1. monoclinic InMg3Pt (C2/m): DFT-r2SCAN bare conduction-electron plasma energy Ep 4.94 eV, minimum unscreened ħω_p over polarizations 4.22 eV, lowest bulk plasmon energy 11.71 eV, −ε1/ε2 at 633 nm 0.51, absorptance averaged over the solar spectrum in the opaque limit 32 %, T_vis of a 10 nm film 22 %